Calculated properties

1. KAlS2 (C2/c, #15): SevenNet-l3i5 (machine-learned potential) K0 16 GPa
2. BaCo2O3 (P2/m): BEEF-vdW density of states within about 0.4 eV of the Fermi energy 0.795 states/eV per atom, spin polarisation of the electronic states near the Fermi level -68.31 %, largest atomic spin magnetic moment 1.400 Bohr magnetons
3. Fe5Ni, (010) film, about 15 Å thick ({110} on the underlying cubic axes), with Mn for the outermost Fe: DFT-PBEsol (remark: doubtful) workfunction 3.87 eV
4. Ba2FeTaO6 (Fm-3m, #225), Fe-site Mn (Mn_Fe), substitution level 1/4: DFT-HSE06 (remark: not the ground state; doubtful: it includes the strain energy of another functional's geometry) substitution energy 0.35 eV
5. VPtGa (110) surface (I4mm, #107), 3.9-Å-thick slab: HSEsol (remark: doubtful: it includes the strain energy of another functional's geometry) surface energy σ 2.03 J/m^2
6. SrNiCu2Ga4 (10-10) surface (R-3m, #166), 5.9-Å-thick slab: DFT (LDA) workfunction 4.20 eV
7. IrCo2Ni (I-4m2, #119): DFT-r2SCAN density of states within about 0.4 eV of the Fermi energy 0.780 states/eV per atom, spin polarisation of the electronic states near the Fermi level -43.21 %, largest atomic spin magnetic moment 2.067 Bohr magnetons
8. CsRb3Br4F4 (Amm2): DFT-HSE06 Debye temperature from elastic constants 145.0 K